DFT results

Compound & Symmetry & Case & Method & Remark & Substitution energy E_sub [eV] \\
\hline
SrCaMnSe3 & Cmcm & Fe substituting for Mn, 1 in 6 & vdW-DF & not the ground state; doubtful: it includes the strain energy of another functional's geometry & 1.01 \\